DFT results

Compound  Space group  Case  Functional  Remark  Isotropic ¹¹⁵In hyperfine coupling a [MHz]  Axial ¹¹⁵In hyperfine coupling b (A∥ = a + 2b) [MHz]
InGaZnO4  P2/m  vacancy of Ga next to interstitial H, Ga and Zn ordered in rows, charge -1, spin 1/2, about C1 symmetry, nucleus: In with 6 O at 2.12 to 2.26 Å, 4.76 Å from the atom with the most spin  r2SCAN on HSE06 geometries  this charge is never the stable one; the isotropic part lacks core polarization  -20.7  0.47
4H-SiC  P63mc  In on Si's site, 4H polytype, charge 0, spin 1/2, on the hexagonal site of Si, about C1 symmetry, nucleus: In with 4 C at 2.10 to 2.18 Å, part of the defect, 2.18 Å from the atom with the most spin  PBEsol on HSE06 geometries  the isotropic part lacks core polarization  -93.8  43.9